Q: What does r2SCAN meta-GGA give for IrY₆O₁₂ (space group R3̄) (+1.5% uniaxial strain along [0001])?
A: The unit-cell parameter a is 9.724 angstrom, the c is 9.471 angstrom, the ρ_calc is 5.894 g/cm^3, the average nearest-neighbour interatomic distance is 2.102 angstrom, the shortest bond length from O to its first coordination sphere is 1.959 angstrom and the maximum first-shell O–neighbour separation r_max is 2.302 angstrom.